Simulation summary

We ran r2SCAN on r2SCAN+rVV10 geometries on a surface Ge atom (bonded to 3 Ge, and to P of the adsorbate; 0.7 Å below the adsorbate-free surface's top heavy atom) beside intact adsorbed PH3 on clean Ge(100)-p(2×2) surface with asymmetric dimers (coverage 0.78 × 10¹⁴ cm⁻²) and found that its Ge Bader charge (ground state) is 0.07 e and its Q$_{Bader}$ of Ge (final state, incl. core-hole charge) is -0.14 e.